{"compound": "cubic Ba3InO (110)", "space_group": "Pm-3m, no. 221", "method": "r²SCAN", "surface energy [J/m²]": 0.47}
{"compound": "orthorhombic Zr6ZnIn5 (132)", "space_group": "Cmmm, no. 65", "method": "r²SCAN", "surface energy [J/m²]": 1.39}